Calculated properties

When yttrium scandium vanadium oxide (YScV$_{2}$O$_{8}$) [#82] is calculated with r2SCAN+D3(BJ)-ATM (remark: without LO-TO splitting), the highest-frequency Γ mode without LO–TO splitting is 845 cm-1.
We ran DFT-LDA on ZrAgZn2 [Fm-3m] (remark: without LO-TO splitting) and found that its highest-frequency Γ mode without LO–TO splitting is 220 cm-1.
When NaLiAu2Pb2Te4 [P2] (-3% uniaxial strain along [100], other dimensions held) is calculated with PET-OMat-S (machine-learned potential) (remark: without LO-TO splitting), the highest-frequency Γ mode without LO–TO splitting is 208 cm-1.
When intermetallic Ba$_{2}$CoAl [#160] (with the lattice vectors of Ba$_{2}$CoGa) is calculated with PET-OMat-S (machine-learned potential) (remark: without LO-TO splitting), the highest-frequency Γ mode without LO–TO splitting is 261 cm-1.
We ran DFT (PBEsol) on ordered Mg$_{0.5}$Hg$_{0.5}$S [#115] (under uniaxial strain of -3% in the [100] direction, other dimensions fixed) (remark: without LO-TO splitting) and found that its highest-frequency Γ mode without LO–TO splitting is 366 cm-1.
We ran HSE06 hybrid DFT on magnesium gallium nitride (Mg$_{6}$Ga$_{2}$N) [#225] (remark: without LO-TO splitting) and found that its highest-frequency Γ mode without LO–TO splitting is 487 cm-1.
We ran PET-MAD-S 1.6 (machine-learned potential) on ZnAl2SnN4 [I-42m] (remark: without LO-TO splitting) and found that its highest-frequency Γ mode without LO–TO splitting is 694 cm-1.
We ran HSE06 hybrid DFT on ZnMg$_{3}$Si$_{2}$O$_{8}$ [#8] (+3% uniaxial deformation along [001]) (remark: without LO-TO splitting) and found that its highest-frequency Γ mode without LO–TO splitting is 855 cm-1.